{"formula": "wurtzite GaN alloyed with Er at 8.33% of the cation sites", "case": "fully relaxed, single Ga44Er4N48 SQS", "xc": "DFT (LDA)", "remark": "not checked against measurements", "vL along c at constant D [km/s]": 7.27}